Simulation summary

[r2SCAN shifted to the HSE06 gap] Ba3MgRe2N6 in #164: refractive index in the long-wavelength limit = 2.37, high-frequency relative permittivity = 5.64, 589 nm refractive index = 2.55, zero-frequency electronic birefringence Δn(0) = 0.085, refractive-index anisotropy at 589 nm = 0.079, E_onset (direct absorption, α = 1/μm) = 2.84 eV
[r2SCAN shifted to the HSE06 gap] BaNb2O6 (barium metaniobate) in #51: refractive index in the long-wavelength limit = 2.20, high-frequency relative permittivity = 4.84, 589 nm refractive index = 2.28, zero-frequency electronic birefringence Δn(0) = 0.205, refractive-index anisotropy at 589 nm = 0.252, constringence = 20
[r2SCAN+U shifted to the HSE06 gap] FeAsO4 (ferric arsenate) in #31: refractive index in the long-wavelength limit = 2.03, high-frequency relative permittivity = 4.12, 589 nm refractive index = 2.10, zero-frequency electronic birefringence Δn(0) = 0.080, refractive-index anisotropy at 589 nm = 0.086, constringence = 18
[r2SCAN shifted to the HSE06 gap] Li2TlPS4 in I-42m: refractive index in the long-wavelength limit = 2.30, high-frequency relative permittivity = 5.28, 589 nm refractive index = 2.42, zero-frequency electronic birefringence Δn(0) = 0.026, refractive-index anisotropy at 589 nm = 0.030, constringence = 14